First-principles data

With r²SCAN, we obtain for Pr2Pt3Si5 (space group Ibam, no. 72) a bulk modulus B of 147 GPa.
With r²SCAN, we obtain for NaAg4Ga2 (space group P42/mnm, no. 136) a bulk modulus B of 69 GPa.